DFT results

| Formula | System | Method | Remark | Result |
|---|---|---|---|---|
| oxygen vacancy in low-density amorphous InGaZnO4 (4.75 g/cm³) | mean over sites | DD-PBE0 + transition-state theory with r2SCAN prefactors | a learned potential made the glass; not checked against measurements; in r2SCAN it would probably ionise first at most sites; a larger cell would probably lower r2SCAN's barrier at most sites | log10 of the lowest-barrier hop's rate per second (charge 0, the vacancy moves, at 100 °C) -8.9; log10 of the lowest-barrier hop's rate per second (charge 0, the vacancy moves, at 250 °C) -2.4; log10 of the lowest-barrier hop's rate per second (charge 0, the vacancy moves, at 400 °C) 1.1 |
| Cl on O's site in amorphous In-Ga-Zn oxide (In:Ga:Zn = 1:4:1) | mean over sites | r2SCAN + transition-state theory | a learned potential made the glass; not checked against measurements; a lower hop is often missed; one hop doesn't show how mobile it is | log10 of the lowest-barrier hop's rate per second (charge +1, Cl moves to another place, at 100 °C) -10.7; log10 of the lowest-barrier hop's rate per second (charge +1, Cl moves to another place, at 250 °C) -3.9; log10 of the lowest-barrier hop's rate per second (charge +1, Cl moves to another place, at 400 °C) -0.1 |
| an interstitial N2 molecule in amorphous Ga2O3 | mean over sites beside voids | HSE06 (relaxed in HSE06) + transition-state theory with r2SCAN prefactors | a learned potential made the glass; not checked against measurements; a lower hop is often missed; one hop doesn't show how mobile it is | log10 of the lowest-barrier hop's rate per second (charge 0, N2 moves to another place, at 100 °C) -27.4; log10 of the lowest-barrier hop's rate per second (charge 0, N2 moves to another place, at 250 °C) -16.0; log10 of the lowest-barrier hop's rate per second (charge 0, N2 moves to another place, at 400 °C) -9.8 |
| O interstitial in amorphous In-Ga-O (In:Ga = 1:2) | mean over sites | DD-PBE0 + transition-state theory with r2SCAN prefactors | a learned potential made the glass; not checked against measurements; it may sooner change its charge at most sites; a lower hop is often missed | log10 of the lowest-barrier hop's rate per second (charge 0, the O-O bond passes to another pair of O, at 100 °C) -8.0; log10 of the lowest-barrier hop's rate per second (charge 0, the O-O bond passes to another pair of O, at 250 °C) -1.9; log10 of the lowest-barrier hop's rate per second (charge 0, the O-O bond passes to another pair of O, at 400 °C) 1.5 |
| F interstitial in amorphous In-Zn-O (In:Zn = 1:5) | mean over sites | HSE06 + transition-state theory with r2SCAN prefactors | a learned potential made the glass; not checked against measurements; a lower hop is often missed; one hop doesn't show how mobile it is | log10 of the lowest-barrier hop's rate per second (charge -1, F moves to another place, at 100 °C) 0.3; log10 of the lowest-barrier hop's rate per second (charge -1, F moves to another place, at 250 °C) 4.1; log10 of the lowest-barrier hop's rate per second (charge -1, F moves to another place, at 400 °C) 6.1 |
| F interstitial in amorphous Ga-Zn-O (Ga:Zn = 1:1) | mean over sites | HSE06 + transition-state theory with r2SCAN prefactors | a learned potential made the glass; not checked against measurements; a lower hop is often missed; one hop doesn't show how mobile it is | log10 of the lowest-barrier hop's rate per second (charge -1, F moves to another place, at 100 °C) -1.1; log10 of the lowest-barrier hop's rate per second (charge -1, F moves to another place, at 250 °C) 3.0; log10 of the lowest-barrier hop's rate per second (charge -1, F moves to another place, at 400 °C) 5.2 |
| substitutional fluorine impurity (F_O) in an amorphous oxide of In and Zn in the atomic ratio 5:1 | mean over sites | HSE06 (relaxed in HSE06) + transition-state theory with r2SCAN prefactors | a learned potential made the glass; not checked against measurements; a lower hop is often missed; one hop doesn't show how mobile it is | log10 of the lowest-barrier hop's rate per second (charge +1, F moves to another place, at 100 °C) -8.4; log10 of the lowest-barrier hop's rate per second (charge +1, F moves to another place, at 250 °C) -2.4; log10 of the lowest-barrier hop's rate per second (charge +1, F moves to another place, at 400 °C) 1.0 |
| H_i in a-In-Hf-Zn-O (In:Hf:Zn = 3:1:2) | mean over sites | r2SCAN + transition-state theory | a learned potential made the glass; not checked against measurements | log10 of the lowest-barrier hop's rate per second (charge +1, the proton moves to another O, at 100 °C) 5.4; log10 of the lowest-barrier hop's rate per second (charge +1, the proton moves to another O, at 250 °C) 7.6 |
| oxygen vacancy in amorphous indium–tungsten–zinc oxide (In:W:Zn atomic ratio 3:1:2) | mean over sites | DD-PBE0 + transition-state theory with r2SCAN prefactors | a learned potential made the glass; not checked against measurements; in r2SCAN it would probably ionise first at some sites; a larger cell would probably lower r2SCAN's barrier at some sites | log10 of the lowest-barrier hop's rate per second (charge 0, the vacancy moves, at 100 °C) -3.8; log10 of the lowest-barrier hop's rate per second (charge 0, the vacancy moves, at 250 °C) 1.2; log10 of the lowest-barrier hop's rate per second (charge 0, the vacancy moves, at 400 °C) 3.9 |
| O vacancy occupied by a single H atom in amorphous Ga-Sn-Zn-O (Ga:Sn:Zn = 1:2:4) | mean over sites | HSE06 (relaxed in HSE06) + transition-state theory with r2SCAN prefactors | a learned potential made the glass; not checked against measurements | log10 of the lowest-barrier hop's rate per second (charge +1, from H on metal to a hydroxyl, at 100 °C) -4.4; log10 of the lowest-barrier hop's rate per second (charge +1, from H on metal to a hydroxyl, at 250 °C) 0.6; log10 of the lowest-barrier hop's rate per second (charge +1, from H on metal to a hydroxyl, at 400 °C) 3.5 |
| V_O defect in amorphous Sn-Zn oxide, Sn/Zn = 2/1 | mean over sites | HSE06 + transition-state theory with r2SCAN prefactors | a learned potential made the glass; not checked against measurements | log10 of the lowest-barrier hop's rate per second (charge +2, the vacancy moves, at 100 °C) 4.1; log10 of the lowest-barrier hop's rate per second (charge +2, the vacancy moves, at 250 °C) 6.7; log10 of the lowest-barrier hop's rate per second (charge +2, the vacancy moves, at 400 °C) 8.2 |
| interstitial O in amorphous In-Ga-Zn oxide (In:Ga:Zn = 3:1:2) | mean over sites | DD-PBE0 + transition-state theory with r2SCAN prefactors | a learned potential made the glass; not checked against measurements; it may sooner change its charge at some sites; a lower hop is often missed; leaves out hops that are too fast for the theory, which lowers the mean | log10 of the lowest-barrier hop's rate per second (charge -2, the spare oxide ion moves on, at 100 °C) 3.3; log10 of the lowest-barrier hop's rate per second (charge -2, the spare oxide ion moves on, at 250 °C) 6.1; log10 of the lowest-barrier hop's rate per second (charge -2, the spare oxide ion moves on, at 400 °C) 7.6 |
| interstitial N2 molecule in amorphous In-Ga-Zn oxide (In:Ga:Zn = 2:3:1) | mean over sites beside voids | HISS + transition-state theory with r2SCAN prefactors | a learned potential made the glass; not checked against measurements; a lower hop is often missed; one hop doesn't show how mobile it is | log10 of the lowest-barrier hop's rate per second (charge 0, N2 moves to another place, at 100 °C) -16.8; log10 of the lowest-barrier hop's rate per second (charge 0, N2 moves to another place, at 250 °C) -8.4; log10 of the lowest-barrier hop's rate per second (charge 0, N2 moves to another place, at 400 °C) -3.7 |
| oxygen vacancy in amorphous indium–gallium–zinc oxide (In:Ga:Zn atomic ratio 3:1:1) | mean over sites | DD-PBE0 + transition-state theory with r2SCAN prefactors | a learned potential made the glass; not checked against measurements; only 14 of 32 sites gave a value; in r2SCAN it would probably ionise first at most sites; a larger cell would probably lower r2SCAN's barrier at most sites | log10 of the lowest-barrier hop's rate per second (charge 0, the vacancy moves, at 100 °C) -9.3; log10 of the lowest-barrier hop's rate per second (charge 0, the vacancy moves, at 250 °C) -2.7; log10 of the lowest-barrier hop's rate per second (charge 0, the vacancy moves, at 400 °C) 0.9 |
| Cl interstitial in amorphous In-Zn-O (In:Zn = 1:1) | mean over sites | r2SCAN + transition-state theory | a learned potential made the glass; not checked against measurements; a lower hop is often missed; one hop doesn't show how mobile it is | log10 of the lowest-barrier hop's rate per second (charge -1, Cl moves to another place, at 100 °C) -3.6; log10 of the lowest-barrier hop's rate per second (charge -1, Cl moves to another place, at 250 °C) 1.1; log10 of the lowest-barrier hop's rate per second (charge -1, Cl moves to another place, at 400 °C) 3.6 |
| V_O defect in amorphous In-Hf oxide, In/Hf = 5/1 | mean over sites | DD-PBE0 + transition-state theory with r2SCAN prefactors | a learned potential made the glass; not checked against measurements; only 8 of 24 sites gave a value; in r2SCAN it would probably ionise first at most sites; a larger cell would probably lower r2SCAN's barrier at most sites | log10 of the lowest-barrier hop's rate per second (charge 0, the vacancy moves, at 100 °C) -7.3; log10 of the lowest-barrier hop's rate per second (charge 0, the vacancy moves, at 250 °C) -1.3; log10 of the lowest-barrier hop's rate per second (charge 0, the vacancy moves, at 400 °C) 2.0 |